- copper on Si sites in the tetragonal MoSi2(110) / Ti-terminated TiN(111) coincidence interface, A = 0.71 nm² per solute, coincidence lattice of 4:9 surface meshes, azimuthal rotation 0.1°, TiN strained by 0.9% and 0.6%: RPBE (remark: not checked against measurements; an idealized interface, with no sites tried inside the TiN) segregation energy from a substitutional site in bulk MoSi2 (negative if bound) (most stable site) -0.32 eV